[r2SCAN+U] tetragonal HgFeNpO6 (space group P4_2nm): shortest Np–O distance = 1.96 Å, shortest Fe–O distance = 1.97 Å, shortest Hg–O distance = 2.21 Å
[DFT-r2SCAN] tetragonal MnNi2Cu (space group I4/mmm): shortest Mn–Ni distance = 2.50 Å, shortest Ni–Cu distance = 2.50 Å